* Mn2Pd3 [Cmmm], (110) surface: r2SCAN meta-GGA surface energy σ 1.80 J/m²